Calculated properties

Hf5WZn2 intermetallic (I4/mmm, No. 139); DFT (PBEsol) (remark: doubtful: it relaxed to a cell whose proportions differ from the given one's by over 8%; without LO-TO splitting); maximum zone-center phonon frequency (no LO-TO splitting): 169 cm⁻¹
Mg3BN3 (P4/mmm, No. 123), +1% [001] uniaxial strain; evGW0@r²SCAN; theoretical electronic band gap: 2.1 eV
Zr4SnTe10 (zirconium tin telluride) (C2/m, No. 12); rev-vdW-DF2; D(E) averaged from about 0.4 eV below to about 0.4 eV above EF: 0.375 states/eV per atom
Sn2CdHgSe4 (P2/m), on the lattice of Sn2CdHgS4; r2SCAN meta-GGA; D(E) averaged from about 0.2 eV below to about 0.2 eV above EF: 0.173 states/eV per atom
HfSn2S2Se4 (P3m1, No. 156); r²SCAN+D3(BJ); average volume per atom: 25 Å3/atom
CdHg2Zn2Se5 (R3m); DFT (PBEsol); elastic tensor component C44: 15.62 GPa; νH: 0.354; longitudinal wave velocity of the polycrystalline aggregate: 3.445 km/s; speed of sound (shear waves, polycrystal): 1.639 km/s; elastic-constant Debye temperature TD: 185.2 K
Co7Sn intermetallic (Fm-3m, No. 225); vdW-DF-cx; magnetization M: 1.2 μ_B/atom
Sn3P4 (P-43m); DFT (PBEsol); hole conductivity effective mass (directional harmonic mean): 0.370 m_0; median of the optical transition energies: 3.024 eV
SrCa4MgS6 (C2/m); r2SCAN meta-GGA; strong-absorption onset (α = 10 μm⁻¹): 3.880 eV; reflectance (589 nm): 15.75 %; optical constant n at 589 nm: 2.316; extinction coefficient at 589 nm: 0.000; optical constant n at 193 nm: 2.624; extinction coefficient at 193 nm: 1.396
Zn7Al (Fm-3m); DFT (PBEsol) (remark: without LO-TO splitting); maximum zone-center phonon frequency (no LO-TO splitting): 316 cm⁻¹
TiTaNb3 intermetallic (Fmm2, No. 42); DFT-LDA; D(E) averaged from about 0.2 eV below to about 0.2 eV above EF: 1.635 states/eV per atom
Pd5Ag2Te (palladium silver telluride) (I4mm, No. 107); HISS; average volume per atom: 17 Å3/atom
PbSn2ZnSe4 (lead tin zinc selenide) (P4mm, No. 99); r2SCAN meta-GGA; average volume per atom: 26 Å3/atom
CoCuAs (cobalt copper arsenide) (P4/nmm, No. 129); SCAN; D(E) averaged from about 0.2 eV below to about 0.2 eV above EF: 0.631 states/eV per atom; spin polarisation of the electronic states near the Fermi level: 33.85 %; maximum local spin moment: 0.491 μB
Cu2PtAl3 intermetallic (P4/mmm, No. 123); mBEEF; E_form: -0.6 eV per atom
Ir2CoPt (P4mm), spins 90° spiral; HSE06 hybrid DFT; D(E) averaged from about 0.4 eV below to about 0.4 eV above EF: 0.603 states/eV per atom; maximum local spin moment: 2.300 μB
NbWRuNi5 intermetallic (Pmm2, No. 25); r2SCAN meta-GGA; D(E) averaged from about 0.2 eV below to about 0.2 eV above EF: 1.202 states/eV per atom
Cd2Ge2PBi2As (P1); r2SCAN meta-GGA; cell parameter a: 6.010 angstrom; lattice constant b: 6.340 angstrom; lattice parameter c: 7.431 angstrom; theoretical density: 6.444 g/cm3; average nearest-neighbor distance: 2.537 angstrom
Ca2MoO5 (calcium molybdenum oxide) (C2, No. 5); HSE06 hybrid DFT; cell parameter a: 10.49 angstrom; lattice constant b: 4.355 angstrom; lattice parameter c: 6.442 angstrom; theoretical density: 3.504 g/cm3; average nearest-neighbor distance: 1.944 angstrom; lattice angle β of the conventional cell: 124.4 deg
CeIrCoSi2 (cerium iridium cobalt silicide) (I-4m2, No. 119); r2SCAN meta-GGA; D(E) averaged from about 0.4 eV below to about 0.4 eV above EF: 1.092 states/eV per atom
ordered NaAl0.5Ga0.5Te2 (Pc, No. 7); GAM; average volume per atom: 37 Å3/atom
ordered Cd0.4Hg0.2Zn0.4Te (R3m, No. 160), R3m ordered phase, 40% dissimilar pairs; HSE06 hybrid DFT; theoretical electronic band gap: 1.2 eV
Mg2Cd3ZnS6 (magnesium cadmium zinc sulfide) (P2/m, No. 10); r2SCAN meta-GGA; theoretical direct band gap: 1.442 eV
CsBiCl6 (cesium bismuth chloride) (R-3m, No. 166); WC; theoretical direct band gap: 0.882 eV
ordered Y2Ga0.5In0.5N3 (C2/m, No. 12); HSE06 hybrid DFT; E_form: -1.2 eV per atom
CaReF6 (R-3), -0.8% uniaxial strain along [0001]; DFT (PBEsol) (remark: doubtful: the cell may not be fully relaxed); strong-absorption onset (α = 10 μm⁻¹): 5.678 eV; reflectance (589 nm): 4.106 %; optical constant n at 589 nm: 1.508; optical constant n at 193 nm: 1.557; extinction coefficient at 193 nm: 0.918
Lu2YAlO6 (lutetium yttrium aluminum oxide) (R-3, No. 148), with the lattice vectors of La2YAlO6; DFT (PBEsol); hole conductivity effective mass (directional harmonic mean): 1.467 m_0
Zr6CrAs2 (zirconium chromium arsenide) (P-62m, No. 189), under 10 GPa pressure; DFT (PBEsol); D(E) averaged from about 0.2 eV below to about 0.2 eV above EF: 0.730 states/eV per atom
Hf3V4N7 (hafnium vanadium nitride) (C2/m, No. 12), with the lattice vectors of Hf3Nb4N7; PBEsol+DMFT; maximum dynamically screened moment of a d shell in the paramagnetic state: 0.256 μB; largest instantaneous d-shell magnetic moment: 1.757 μB; quasiparticle mass enhancement: 1.441
WCu2Zn intermetallic (P4/mmm, No. 123); DFT (PBEsol); elastic tensor component C33: 215.1 GPa; elastic tensor component C44: 127.5 GPa; νH: 0.318; longitudinal wave velocity of the polycrystalline aggregate: 4.900 km/s; speed of sound (shear waves, polycrystal): 2.534 km/s; elastic-constant Debye temperature TD: 360.4 K
FeCo2Ga3 intermetallic (P4/mmm, No. 123); DFT (PBEsol); E_form: -0.3 eV per atom
Ag3Pd5 (C2/m), C2/m order with 46% unlike pairs; r2SCAN meta-GGA; average volume per atom: 16 Å3/atom